DFT results

Ni2MnGa (I4/mmm), (100) surface, 7.5 Å film by MS0 (remark: doubtful: it includes the strain energy of another functional's geometry) -> γ_surf 2.05 J/m2